Calculated properties

optB88-vdW//rev-vdW-DF2 run on an adlayer of chd on Ru(10-11), 1.59 nm² cell, chd: 1,3-cyclohexadiene (remark: not checked against measurements; at best metastable in rev-vdW-DF2) finished: average E_ads at 0.6 adsorbates/nm², negative for exothermic adsorption = -2.54 eV, average E_ads at 2.5 adsorbates/nm², negative for exothermic adsorption = -2.55 eV